clean tungsten (110) surface, (cyclopentadienyl)tris(dimethylamido)hafnium adsorbed on a full inhibitor layer of 3-hexyne (bound by hexyne → C6H9* + ½ H2; 3.4 per nm²), supercell area of 1.48 nm²
functional: r2SCAN+rVV10
shortest Hf–H distance between the molecule and an inhibitor (Hf in the molecule, H in the inhibitor): 3.39 Å
Hf height of the precursor above the pristine layer's top heavy atom: 3.5 Å
Bader charge of the adsorbate: 0.02 e